FeCoB (space group Cm) | PBEsol | net moment 0.94 μB per atom
CoPt₂Ni (space group Cmmm), +1.5% biaxial strain in the (100) plane, other dimensions held | PBEsol (remark: not the ground state) | net moment 0.00 μB per atom
Sr₃CoSi₂O₈ (space group C2/c) | PBE+U | net moment 0.21 μB per atom
Fe3SSe2 (space group Cmcm), on the lattice of Cu3SSe2 | PBEsol | net moment 1.42 μB per atom